{"compound": "LaAl11", "space_group": "I41/amd, tetragonal", "method": "DFT (r2SCAN)", "states at the Fermi level [per eV per atom]": 0.46}
{"compound": "α-MgPd3", "space_group": "I4/mmm, tetragonal", "method": "DFT (r2SCAN)", "states at the Fermi level [per eV per atom]": 0.94}
{"compound": "YAg2Al2", "space_group": "I4/mmm, tetragonal", "method": "DFT (r2SCAN)", "states at the Fermi level [per eV per atom]": 0.44}
{"compound": "Ti3C2Sb", "space_group": "P63/mmc, hexagonal", "method": "DFT (r2SCAN)", "states at the Fermi level [per eV per atom]": 0.40}
{"compound": "AcCH", "space_group": "C2/m, monoclinic", "method": "DFT (r2SCAN)", "states at the Fermi level [per eV per atom]": 0.30}
{"compound": "ordered LaMg1.5Zn0.5", "space_group": "R-3m, rhombohedral", "method": "DFT (r2SCAN)", "states at the Fermi level [per eV per atom]": 0.63}
{"compound": "Sc5AuAl4", "space_group": "P4/mmm, tetragonal", "method": "DFT (r2SCAN)", "states at the Fermi level [per eV per atom]": 0.50}
{"compound": "SrMnN3", "space_group": "Cmcm, orthorhombic", "method": "DFT (r2SCAN)", "states at the Fermi level [per eV per atom]": 0.26}